Crystal; Symmetry; System; Theory; Result
Zr3Mo2VN6; #156; -; DFT-PBE; calculated band gap 0.0 eV
Ge2PBr; -; sheet, +2.4% uniaxial strain along a shortest lattice vector; HSE06@PBE; calculated smallest direct gap 1.622 eV